DFT results

reaction Mo(C6H6)2* + O* → Mo(cyclo[CCHCHCHCHCH])(C6H6)* + OH* on Mo(111); rev-vdW-DF2 (remark: this method missed its lab check); activation barrier from the separately adsorbed reactants: 0.87 eV